Calculated properties

Task: estimate the GGA-PBEsol result for In5N4Sb (I-4).
Answer: C44 55.87 GPa, polycrystalline Poisson's ratio ν (Hill average) 0.334, empirically predicted hardness HV 5.798 GPa, polycrystalline longitudinal sound velocity 4.734 km/s, vt (polycrystal) 2.362 km/s and Debye temperature derived from elastic moduli 300.3 K

Task: estimate the PET-MAD-S 1.6 (machine-learned potential) result for intermetallic CaCuZn2 (R3m).
Answer: C44 15.15 GPa, polycrystalline Poisson's ratio ν (Hill average) 0.295, polycrystalline longitudinal sound velocity 4.143 km/s, vt (polycrystal) 2.235 km/s and Debye temperature derived from elastic moduli 275.3 K

Task: estimate the GGA-PBEsol result for Ga2SiS (I-42d).
Answer: C44 47.13 GPa, ω_max(Γ) of the simulation cell 402.1 cm-1, polycrystalline Poisson's ratio ν (Hill average) 0.266, polycrystalline longitudinal sound velocity 5.466 km/s, vt (polycrystal) 3.086 km/s and Debye temperature derived from elastic moduli 368.6 K

Task: estimate the PET-MAD-S 1.6 (machine-learned potential) result for the calcium zinc oxide Ca2Zn3O5 (R-3m).
Answer: C44 58.10 GPa, polycrystalline Poisson's ratio ν (Hill average) 0.339, polycrystalline longitudinal sound velocity 6.316 km/s, vt (polycrystal) 3.116 km/s and Debye temperature derived from elastic moduli 466.2 K

Task: estimate the PET-OMAD-S (machine-learned potential) result for Al3PAs2 (P3m1).
Answer: C44 32.40 GPa, polycrystalline Poisson's ratio ν (Hill average) 0.279, empirically predicted hardness HV 5.640 GPa, polycrystalline longitudinal sound velocity 6.090 km/s, vt (polycrystal) 3.371 km/s and Debye temperature derived from elastic moduli 398.8 K

Task: estimate the PET-OMat-S (machine-learned potential) result for the hafnium titanium carbide HfTi5C6 (P-3m1).
Answer: C44 167.8 GPa, polycrystalline Poisson's ratio ν (Hill average) 0.225, polycrystalline longitudinal sound velocity 8.438 km/s, vt (polycrystal) 5.025 km/s and Debye temperature derived from elastic moduli 753.5 K

Task: estimate the SevenNet-l3i5 (machine-learned potential) result for intermetallic Ti2RhPtGa2 (P-6m2).
Answer: C44 15.10 GPa, polycrystalline Poisson's ratio ν (Hill average) 0.434, polycrystalline longitudinal sound velocity 4.592 km/s, vt (polycrystal) 1.569 km/s and Debye temperature derived from elastic moduli 213.7 K

Q: What does PET-MAD-S 1.6 (machine-learned potential) give for intermetallic PtPd2Cd (P4/mmm)?
A: The C44 is 66.27 GPa, the polycrystalline Poisson's ratio ν (Hill average) is 0.384, the polycrystalline longitudinal sound velocity is 3.908 km/s, the vt (polycrystal) is 1.695 km/s and the Debye temperature derived from elastic moduli is 226.7 K.

Q: What does PET-OMAD-S (machine-learned potential) give for the tungsten vanadium carbide WV3C4 (P-6m2)?
A: The C44 is 172.3 GPa, the polycrystalline Poisson's ratio ν (Hill average) is 0.236, the polycrystalline longitudinal sound velocity is 8.066 km/s, the vt (polycrystal) is 4.741 km/s and the Debye temperature derived from elastic moduli is 744.3 K.

Task: estimate the SevenNet-l3i5 (machine-learned potential) result for SrRhO6I (P312).
Answer: C44 35.55 GPa, polycrystalline Poisson's ratio ν (Hill average) 0.314, polycrystalline longitudinal sound velocity 5.187 km/s, vt (polycrystal) 2.700 km/s and Debye temperature derived from elastic moduli 367.9 K

Q: What does GFN1-xTB (tight binding) give for Ga3BP4 (P-4m2)?
A: The C44 is 51.66 GPa, the polycrystalline Poisson's ratio ν (Hill average) is 0.282, the empirically predicted hardness HV is 6.509 GPa, the polycrystalline longitudinal sound velocity is 6.271 km/s, the vt (polycrystal) is 3.457 km/s and the Debye temperature derived from elastic moduli is 424.1 K.

Task: estimate the GGA-PBEsol result for In2Ga2AlSb5 (I-4m2).
Answer: C44 32.37 GPa, polycrystalline Poisson's ratio ν (Hill average) 0.274, empirically predicted hardness HV 3.830 GPa, polycrystalline longitudinal sound velocity 3.896 km/s, vt (polycrystal) 2.173 km/s and Debye temperature derived from elastic moduli 229.1 K

Task: estimate the SevenNet-l3i5 (machine-learned potential) result for intermetallic LaTi3 (P-6m2).
Answer: C44 8.11 GPa and polycrystalline Poisson's ratio ν (Hill average) 0.456

Q: What does PET-MAD-S 1.6 (machine-learned potential) give for ZnMgSi2Sb4 (I-4)?
A: The C44 is 33.73 GPa, the polycrystalline Poisson's ratio ν (Hill average) is 0.276, the polycrystalline longitudinal sound velocity is 4.326 km/s, the vt (polycrystal) is 2.406 km/s and the Debye temperature derived from elastic moduli is 260.3 K.

Q: What does GGA-PBEsol give for CaZnBr2 (R-3m)?
A: The C44 is -0.53 GPa.

Task: estimate the PET-MAD-S 1.6 (machine-learned potential) result for Mg3Hg2Se5 (I-4m2).
Answer: C44 24.23 GPa, polycrystalline Poisson's ratio ν (Hill average) 0.346, polycrystalline longitudinal sound velocity 3.626 km/s, vt (polycrystal) 1.757 km/s and Debye temperature derived from elastic moduli 194.3 K

Q: What does GGA-PBEsol give for the francium manganese bromide FrMnBr3 (P63/mmc) (remark: not the ground state)?
A: The C44 is 3.69 GPa, the ω_max(Γ) of the simulation cell is 221.3 cm-1, the highest spin moment of any atom is 4.460 Bohr magnetons, the polycrystalline Poisson's ratio ν (Hill average) is 0.298, the polycrystalline longitudinal sound velocity is 2.122 km/s and the vt (polycrystal) is 1.137 km/s.

Task: estimate the MACE-MPA-0 (machine-learned potential) result for Li2InGaTe4 (I-42m).
Answer: C44 15.64 GPa, polycrystalline Poisson's ratio ν (Hill average) 0.313, polycrystalline longitudinal sound velocity 3.054 km/s, vt (polycrystal) 1.593 km/s and Debye temperature derived from elastic moduli 167.4 K

Q: What does GGA-PBEsol give for Na2BaP2 (I4/mmm)?
A: The C44 is 27.05 GPa, the polycrystalline Poisson's ratio ν (Hill average) is 0.213, the polycrystalline longitudinal sound velocity is 4.709 km/s, the vt (polycrystal) is 2.844 km/s and the Debye temperature derived from elastic moduli is 323.2 K.

Q: What does GFN1-xTB (tight binding) give for In4P3As (P3m1)?
A: The C44 is 17.04 GPa, the polycrystalline Poisson's ratio ν (Hill average) is 0.344, the empirically predicted hardness HV is 3.343 GPa, the polycrystalline longitudinal sound velocity is 4.395 km/s, the vt (polycrystal) is 2.142 km/s and the Debye temperature derived from elastic moduli is 238.9 K.

Task: estimate the PET-OMat-S (machine-learned potential) result for intermetallic Rh2PtIn (P4/mmm).
Answer: C44 112.8 GPa, polycrystalline Poisson's ratio ν (Hill average) 0.330, polycrystalline longitudinal sound velocity 4.606 km/s, vt (polycrystal) 2.323 km/s and Debye temperature derived from elastic moduli 308.6 K

Q: What does SevenNet-l3i5 (machine-learned potential) give for LiBa2CuO4 (P4/mmm)?
A: The C44 is 40.62 GPa, the ω_max(Γ) of the simulation cell is 526.8 cm-1, the polycrystalline Poisson's ratio ν (Hill average) is 0.269, the polycrystalline longitudinal sound velocity is 4.906 km/s, the vt (polycrystal) is 2.759 km/s and the Debye temperature derived from elastic moduli is 363.4 K.

Q: What does PET-OMat-S (machine-learned potential) give for intermetallic Ta3ZrW2 (P4/mmm)?
A: The C44 is 42.07 GPa, the polycrystalline Poisson's ratio ν (Hill average) is 0.373, the polycrystalline longitudinal sound velocity is 3.955 km/s, the vt (polycrystal) is 1.778 km/s and the Debye temperature derived from elastic moduli is 226.8 K.

Task: estimate the GGA-PBEsol result for HgSnN2 (I-42d).
Answer: C44 58.87 GPa, polycrystalline Poisson's ratio ν (Hill average) 0.354, polycrystalline longitudinal sound velocity 4.467 km/s, vt (polycrystal) 2.125 km/s and Debye temperature derived from elastic moduli 282.5 K

Task: estimate the PET-MAD-S 1.6 (machine-learned potential) result for intermetallic MgZr2Zn (P4/mmm).
Answer: C44 60.12 GPa, polycrystalline Poisson's ratio ν (Hill average) 0.335, polycrystalline longitudinal sound velocity 4.416 km/s, vt (polycrystal) 2.201 km/s and Debye temperature derived from elastic moduli 270.3 K

Q: What does PET-OMat-S (machine-learned potential) give for LaRhAu2 (I4/mmm)?
A: The C44 is 47.63 GPa and the polycrystalline Poisson's ratio ν (Hill average) is 0.360.

Task: estimate the PET-OMAD-S (machine-learned potential) result for the cadmium indium lead arsenide CdIn2PbAs4 (I-42m).
Answer: C44 31.46 GPa, polycrystalline Poisson's ratio ν (Hill average) 0.298, polycrystalline longitudinal sound velocity 3.634 km/s, vt (polycrystal) 1.950 km/s and Debye temperature derived from elastic moduli 211.3 K

Q: What does SevenNet-0 (machine-learned potential) give for Cs2Li2SeTe (P4mm)?
A: The C44 is 10.07 GPa, the polycrystalline Poisson's ratio ν (Hill average) is 0.257, the polycrystalline longitudinal sound velocity is 2.693 km/s, the vt (polycrystal) is 1.541 km/s and the Debye temperature derived from elastic moduli is 159.3 K.

Q: What does PET-OMat-S (machine-learned potential) give for intermetallic NbMnGa (I4mm)?
A: The C44 is 49.58 GPa, the polycrystalline Poisson's ratio ν (Hill average) is 0.338, the polycrystalline longitudinal sound velocity is 4.686 km/s, the vt (polycrystal) is 2.317 km/s and the Debye temperature derived from elastic moduli is 315.2 K.

Task: estimate the GGA-PBEsol result for GaInCdSiO6 (R3).
Answer: C44 54.28 GPa, ω_max(Γ) of the simulation cell 698.1 cm-1, excess enthalpy over a mechanical mixture of R3 CdIn2SiO6 and R3 CdGa2SiO6 -21.04 meV per atom, polycrystalline Poisson's ratio ν (Hill average) 0.335, polycrystalline longitudinal sound velocity 6.558 km/s and vt (polycrystal) 3.267 km/s

Q: What does GGA-PBEsol give for intermetallic ScRhNiZn (F-43m)?
A: The C44 is 77.42 GPa and the polycrystalline Poisson's ratio ν (Hill average) is 0.390.

Task: estimate the PET-OMat-S (machine-learned potential) result for the potassium molybdenum chloride KMoCl6 (R-3).
Answer: C44 3.76 GPa, polycrystalline Poisson's ratio ν (Hill average) 0.292, polycrystalline longitudinal sound velocity 2.085 km/s, vt (polycrystal) 1.131 km/s and Debye temperature derived from elastic moduli 119.2 K